1. BaSrIn2Sn2 (space group P63/mmc): r2SCAN worst-axis ρ_0λ 71.6 ×10⁻¹⁶ Ω m²
2. Ru3VTa2 (space group #65): r2SCAN worst-axis ρ_0λ 29.7 ×10⁻¹⁶ Ω m²
3. Au2Cu (space group #139): r2SCAN worst-axis ρ_0λ 9.27 ×10⁻¹⁶ Ω m²
4. Zn4YCa2Ge4 (space group #71): r2SCAN worst-axis ρ_0λ 54.7 ×10⁻¹⁶ Ω m²
5. Sn6Au3Rh (space group #14): r2SCAN worst-axis ρ_0λ 24.5 ×10⁻¹⁶ Ω m²
6. Ru3La2Ge (space group #166): r2SCAN worst-axis ρ_0λ 17.5 ×10⁻¹⁶ Ω m²
7. In2ZnPd5 (space group #55): r2SCAN worst-axis ρ_0λ 22.9 ×10⁻¹⁶ Ω m²
8. La5CaSe6 (space group #12): r2SCAN+rVV10 worst-axis ρ_0λ 22.8 ×10⁻¹⁶ Ω m²